Simulation summary

1. titanium disilicide (space group Fddd, no. 70), Cl interstitial (Cl_i), Cl on the Si site with the host atom pushed off it, p(Cl2) = 1 bar, assuming no compound formation: r2SCAN+rVV10 on rescaled r2SCAN geometries (remark: not checked against measurements) log10 of the chlorine solubility (atoms per host atom) at 100 °C -49.1, log10 of the chlorine solubility (atoms per host atom) at 400 °C -29.3, log10 of the chlorine solubility (atoms per host atom) at 800 °C -20.0
2. La,Y-codoped m-Hf0.5Zr0.5O2 (P21/c), 3.12% La and 3.12% Y per cation site, compensating V_O on 1.56% of O sites, zero external stress, random alloy modelled by one Hf15Zr15LaYO63 SQS: r2SCAN+rVV10 (remark: not checked against measurements) energy relative to the polar orthorhombic Pca2_1 phase -20.4 meV per formula unit
3. alpha-alumina, Si-vacancy pair (Si_Al–V_Al), charge -1, spin 1/2, about C1 symmetry, nucleus: Al with 6 O at 1.83 to 1.97 Å, 1.87 Å from the atom with the most spin: hybrid DFT (HSE06) aluminum-27 nuclear quadrupole coupling eQV_zz/h -1.68 MHz, asymmetry parameter η 0.28, integrated spin magnetization in the atom's Voronoi volume -0.007 electrons, PAW-sphere s spin population of the atom -0.003 electrons, Np↑ − Np↓ in the atom's PAW sphere -0.005 electrons, d-orbital spin population in the atom's PAW sphere -0.001 electrons
4. hydrogen interstitial (H_i) in a-In-Ga-Zn-O with In:Ga:Zn = 1:4:1, q = -1, hydroxyl site: O coordinated by Ga (2.00 Å), Zn (2.00 Å), Zn (2.12 Å), next O 1.8 Å away from H: DFT (r2SCAN) (remark: a learned potential made the glass; this method's wavenumbers just missed their lab check) calculated harmonic O-H stretch frequency 3396 cm⁻¹, O-H bond length 0.981 Å, Bader atomic charge of H 0.61 e
5. polar o-Hf0.5Zr0.5O2 with 3.12% of the cations replaced by Sr and 1.56% of the O sites left vacant as compensation, one Zr16Hf15SrO63 quasi-random supercell as a single-domain (001) film, equibiaxial strain of -1%, Voigt axes set with 1 on the long axis and 3 on the polarization vector counted from the fluorite structure: DFT (PBEsol) (remark: not checked against measurements) elastic stiffness coefficient c44 (Voigt notation) 85 GPa, elastic stiffness coefficient c55 (Voigt notation) 85 GPa, elastic stiffness coefficient c66 (Voigt notation) 121 GPa
6. Si0.5Ge0.5(100)-(2×1), with one H on each dimer atom, after replacing 3.3 H per nm² by Cl, reaction H(surface) + 1/2 Cl2(g) → Cl(surface) + 1/2 H2(g), 1.23 nm² cell: r2SCAN+rVV10 (remark: this method missed its lab check on metals; one random arrangement of the alloy) avg. reaction energy, zero to current coverage -1.81 eV
7. low-density a-InGaZnO4 (ρ = 4.75 g/cm³), In atom (neighbours O at 2.04, 2.16, 2.16 and 2.24 Å; H at 1.82 Å; nearest metal In at 3.04 Å; 1.66 Å from the defect) at an O vacancy holding one H (charge +1; as H on metal; the missing O was bonded to 2 In and 1 Zn; nearest metals In at 1.7 Å, In at 2.4 Å, Ga at 3.1 Å, Zn at 3.3 Å and In at 3.6 Å): HSE06 on r2SCAN geometries (remark: such values missed their lab check, which had only other elements; a learned potential made the glass) ¹¹⁵In NQCC (C_Q) -313 MHz, electric field gradient asymmetry parameter 0.65
8. aqueous cleavage of the Hf-N bond of Hf(NH2)3-NHHf(NH2)3 (a cluster model of a nitrogen-rich nitride of Hf) by F⁻, explicit solvation by 3 extra H2O, etchant conc. 1 M, alternate mechanism to the lowest found, via initial addition of the new ligand to the metal: ωB97M-V/SMD//B3LYP-D4 (remark: this method missed its lab check; the metal has fewer neighbors than in many solids, so may react far more easily than its film; the metal may hold too few waters; ωB97M-V's barriers on metals are below measured ones; forms with a further bridge, which can be much lower, were left out) ΔG‡(25 °C, largest rise from reactants or any earlier minimum) 26.5 kJ mol⁻¹
9. gas-phase reaction WOI4 → WOI3 + I: a collision-limit estimate on PBE0-D3(BJ) (remark: not checked against measurements) log10 of the upper-bound first-order rate constant (s⁻¹) in the high-pressure limit at 200 °C 4.1, log10 of the upper-bound first-order rate constant (s⁻¹) in the high-pressure limit at 300 °C 6.5, log10 of the upper-bound first-order rate constant (s⁻¹) in the high-pressure limit at 400 °C 8.2
10. Si3Ge (P-4m2) doped with aluminum to 7.5×10²⁰ cm⁻³ (2.08% of the silicon sites), ordered alloy, periodic array of neutral dopants, site beside 2 Si and 2 Ge, at the undoped r2SCAN lattice, site symmetry mm2, no spin-orbit coupling: DFT (r2SCAN) (remark: not checked against measurements; another form is close in energy, and other methods may prefer it) change in VBM energy due to doping, with the host atom cores as reference 0.100 eV, unfolded spectral weight of the valence band maximum 96 %, Al-projected weight of the valence-band edge 2.1 %, energy shift of the bottom of the conduction band on doping, with the cores of the host atoms lined up 0.053 eV, band-unfolding weight of the CBM state 98 %, aluminum character of the conduction band edge 1.0 %
11. unimolecular decomposition NbF3Cl2⁻ → F⁻ + NbF2Cl2 in vacuum: ωB97M-V//ωB97X-D3(BJ) (remark: not checked against measurements) dissociation energy (T = 0 K) 4.34 eV
12. amorphous SiO2 with 1.4 free OH per nm², ligand transfer O* + NbCl5 → O-NbCl4* + Cl*, which hands Cl to a top Si atom (originally bonded to 4 O), 1.45 nm² supercell: transition-state theory on HSE06-D3(BJ)//r2SCAN+rVV10 (remark: not checked against measurements; a higher saddle may lie on the way; a lower path may exist; one patch of a glass that a learned potential made; the site is in a strained three-membered ring; the surface is metastable, as it has a lower form) log10 of the reaction rate per free site (s⁻¹) from the gas at 1 Torr and 150 °C 0.7, log10 of the reaction rate per free site (s⁻¹) from the gas at 1 Torr and 250 °C 0.6, log10 of the reaction rate per free site (s⁻¹) from the gas at 1 Torr and 350 °C 0.5, log10 of the rate constant (s⁻¹) from the adsorbed state at 150 °C 1.5, log10 of the rate constant (s⁻¹) from the adsorbed state at 250 °C 3.6, log10 of the rate constant (s⁻¹) from the adsorbed state at 350 °C 5.0
13. amorphous In-Ga-Zn oxide (In:Ga:Zn = 2:2:1), In atom (bonded to 5 O; 2.99 Å from the defect) at interstitial H (charge +1; as a hydroxyl; nearest metals In at 2.6 Å, In at 2.8 Å, In at 2.9 Å, In at 3.0 Å and Ga at 3.1 Å): DFT (r2SCAN) (remark: not checked against measurements; a learned potential made the glass; without the cell's charged background, about 0.2 eV higher per unit of positive charge; with the core hole its sign may differ) initial-state In 1s core-level shift (CLS) from the mean In binding energy in the defect-free film 0.41 eV, In 1s BE shift (initial state only, same atom, defective minus pristine) 0.32 eV
14. amorphous SiBCN containing 8 atomic percent hydrogen (modeled as Si28B24N54C8H10), reaction Si-C + HBr → Si-Br + H-C of one molecule with one Si-C bond, at one 1.77 Å bond picked for a low product, with the attacked Si bonded to 2 N and 1 C, and the leaving C to 1 B and 2 Si at angles of 110° and 117° to the bond, in the product: r2SCAN+rVV10 (remark: the glass is a bond-switching model; other bonds change too; the molecule splits at another bond first; the attacked bond doesn't fully break) distance of the departing carbon atom from the attacked silicon atom 1.89 Å, Si(attacked)–Br(molecule) distance 2.30 Å, r(Br_mol···H_transferred) 3.54 Å, C(leaving)–H(transferred) distance 1.10 Å
15. reaction Ta(N(CH3)2)5* → Ta(CH3NCH2)(N(CH3)2)4* + H* on N-terminated ε-TaN(10-11): harmonic transition-state theory on optB88-vdW//rev-vdW-DF2 (remark: the same calculation in rev-vdW-DF2 missed its lab check on barriers) log10 k_fwd (s⁻¹) at 200 °C 9.9, log10 k_fwd (s⁻¹) at 300 °C 10.4, log10 k_fwd (s⁻¹) at 400 °C 10.8, log10 of the reverse rate constant in s⁻¹ at 300 °C, per site at unit coverages -2.5, log10 of the reaction probability per gas-surface collision at 300 °C 0.0
16. (110)-oriented Si with an otherwise H-saturated surface, reaction Si2H5* + H* → SiH2* + SiH4(g) (elimination from an adsorbed fragment; the group's SiH3 leaves with the other site's H, and its Si atom bonds to that site) at two bonded surface atoms (Si-Si2H5 and Si-H), cell area 1.25 nm²: r2SCAN+rVV10 TS bond length of the new Si-H bond 1.58 Å, Si-Si distance at the transition state (a bond that the reaction forms) 2.80 Å, Si-Si distance at the transition state (a bond that the reaction breaks) 2.97 Å, TS bond length of the scissile Si-H bond 1.72 Å, lower bound on the imaginary frequency of the transition state 379 cm⁻¹
17. reaction Ru(EtCp)(dmpd)* + H* → Ru(dmpd)* + EtCpH* on Ru(0001), EtCpH: 1-ethylcyclopentadiene, dmpd: 2,4-dimethylpentadienyl: harmonic transition-state theory on RPBE//rev-vdW-DF2 (remark: an adsorbed state has a lower form, perhaps behind a barrier; the path may rise further; only an estimate, as no saddle converged) log10 of the forward rate constant in site⁻¹ s⁻¹ at 200 °C and unit coverages -2.3, log10 of the forward rate constant in site⁻¹ s⁻¹ at 300 °C and unit coverages 0.0, log10 of the forward rate constant in site⁻¹ s⁻¹ at 400 °C and unit coverages 1.7
18. the aqueous cleavage of the Ga-O bond of Ga(OH)2(H2O)-OGa(OH)2(H2O) (a cluster model of Ga2O3) by two HF, 3 further explicit waters, etchant at 1 mol/L, its parts already together, a path on which the metal first binds the new group: ωB97M-V/SMD//B3LYP-D4 (remark: this method missed its lab check; the metal has fewer neighbors than in many solids, so may react far more easily than its film; the metal may hold too few waters; ωB97M-V's barriers on metals are below measured ones; forms with a further bridge, which can be much lower, were left out) electronic part (gas phase) of the Gibbs activation barrier at 25 °C 0.4 kJ mol⁻¹, continuum solvation correction ΔΔG_solv to the free-energy barrier at 25 °C 44.2 kJ mol⁻¹, zero-point energy contribution to the Gibbs free energy of activation at 25 °C 0.1 kJ mol⁻¹, ΔH‡_thermal (25 °C, excl. ZPE) -4.4 kJ mol⁻¹, −TΔS contribution to ΔG‡ at 25 °C 8.1 kJ mol⁻¹
19. pyridine adsorbed on W(110), with half a layer of O in threefold hollows (2×1), molecular adsorption, coverage 0.88 nm⁻²: rev-vdW-DF2 (remark: not checked against measurements) adsorbate binding energy Eb (more negative = stronger binding) -1.16 eV
20. Y,Nb-codoped polar orthorhombic ZrO2 (Pca2₁) with 6.25% Y and 6.25% Nb on the cation sites, (001) epitaxial film, biaxial strain of -2%, alloy modelled by one Zr28Y2Nb2O64 SQS, spatially uniform switching by oxygen transit through the metal planes, via Pbcm: r2SCAN+rVV10 volume per cation site at the transition state 32.82 Å3, computed bandgap (at the transition state) 3.68 eV
21. Al(N(CH3)2) adsorbed on Mo(110): rev-vdW-DF2 (remark: this method missed its lab check) formation energy referenced to solid Al and gas-phase CH4, NH3 and H2 0.15 eV
22. gaseous 2,2,6,6-tetramethyl-3,5-heptanedione (enol) (Hthd), C atom (bonded to 3 H and C; C-C 1.54 Å; the lower in binding energy of 2 such; one of 3 alike), isolated molecule: PBEsol ΔSCF on r2SCAN+rVV10 geometries C 1s XPS binding energy on the vacuum scale with single-line experimental calibration 290.39 eV, C 1s CLS relative to C coordinated to 4 H in an isolated CH4 molecule -0.45 eV
23. gas-phase reaction MoO2Cl2(NH2Me) → MoO2Cl2 + MeNH2: a collision-limit estimate on r2SCAN-D4//PBE0-D3(BJ) (remark: not checked against measurements) log10 of the upper-bound first-order rate constant (s⁻¹) in the high-pressure limit at 200 °C 9.3, log10 of the upper-bound first-order rate constant (s⁻¹) in the high-pressure limit at 300 °C 10.9, log10 of the upper-bound first-order rate constant (s⁻¹) in the high-pressure limit at 400 °C 12.0
24. the gas-phase dissociative ionization e⁻ + Sc(MeCp) → Sc + MeCp⁺ + 2 e⁻: ωB97M-V//ωB97X-D3(BJ) (remark: not checked against measurements; a ground state's spin is unsure) thermochemical threshold Eth(0 K) 11.31 eV
25. the gas-phase reaction ZrCl3Br → ZrCl3 + Br: r2SCAN-D4//PBE0-D3(BJ) (remark: not checked against measurements) bond dissociation enthalpy at 298 K 414.9 kJ mol⁻¹
26. an O vacancy near the interface of SiO2 on Si(001), 0.0 Å into the Si from interface 1, total charge 0, reaction: Si-Si + H2O → Si-OH + H-Si: RPBE (remark: one path at one site in one model; may include a change elsewhere in the stack; an end point may not be fully relaxed; not checked against measurements) EIS relative to neutral site + H2O(g) 0.59 eV, apparent activation energy relative to the separated neutral site and gas-phase H2O 2.65 eV, EFS − E(site⁰) − E(H2O, gas) 0.57 eV
27. (Y, Nb) co-doped BaTiO3 perovskite (1 Y and 1 Nb on Ti sites per 8 f.u.), energetically most favorable arrangement found, stress-free monoclinic cell (Cm): r2SCAN+rVV10 (remark: not checked against measurements) oxygen character of the valence-band-edge states 0.99, Ti-projected weight of the conduction band edge 0.67, Nb-projected weight of the conduction band edge 0.21, O-projected weight of the conduction band edge 0.11
28. amorphous In-Zn-O with In:Zn = 1:3, O atom (neighbours Zn at 1.97 Å (which has 5 O), Zn at 1.98 Å (4 O), Zn at 2.02 Å (5 O), In at 2.21 Å (6 O)), sample 1, generated by quenching, no defect introduced, smeared by 1 eV, energy axis anchored to the peak position measured for ZnO: r2SCAN with half a core hole (remark: such values missed their lab check; a learned potential made the glass) O K-edge onset energy (σ = 0.25 Mb) 531.72 eV, O K-edge absorption centroid position in the 528–548 eV window 538.75 eV, photon energy of the 1st of 4 absorption maxima at the oxygen K edge 533.7 eV, energy of the 2nd of 4 peaks in the O K-edge XANES 535.8 eV, position of the 3rd of 4 oxygen K-edge X-ray absorption peaks 537.4 eV, O K-edge NEXAFS peak position (4th of 4) 539.9 eV
29. Fe–Co pair (neutral atoms, isolated), lowest-energy state found, with respect to the isolated atoms: scalar-relativistic r2SCAN (remark: not checked against measurements) interatomic potential energy U(r) at r = 0.25 Å 7588.6 eV, interatomic potential energy U(r) at r = 0.3 Å 4891.3 eV, interatomic potential energy U(r) at r = 0.35 Å 3326.1 eV, interatomic potential energy U(r) at r = 0.4 Å 2358.0 eV, interatomic potential energy U(r) at r = 0.45 Å 1627.7 eV, interatomic potential energy U(r) at r = 0.5 Å 1130.3 eV
30. (112) slab of tetragonal MoSi2 with one H atom substituted at the Mo site 1.1 Å below its Si-terminated surface, H sits at the side of the vacancy, whose formation is included: RPBE on rescaled rev-vdW-DF2 geometries (remark: the same calculation in rev-vdW-DF2 missed its lab check on pure metals; metastable, as the impurity lies lower away from the site) substitution energy (H taken from gaseous ½ H2, Mo returned to solid Mo) 3.15 eV, segregation energy E_seg with respect to the same type of site at a depth of 5.0 Å (negative if this site is favoured) -0.80 eV
31. SrTiO3 (perovskite, 4 f.u.) with Na-for-Sr substitution (×2) and O vacancy (×1), energetically most favorable arrangement found, stress-free monoclinic cell (Cm): HSE06 on r2SCAN+rVV10 geometries (remark: not checked against measurements) computed bandgap 4.11 eV
32. the gas-phase dissociative electron attachment e⁻ + Pb(OH) → Pb + OH⁻: r2SCAN-D4//ωB97X-D3(BJ) (remark: not checked against measurements; an atom's spin-orbit lowering may be too small) thermochemical threshold Eth(0 K) 1.23 eV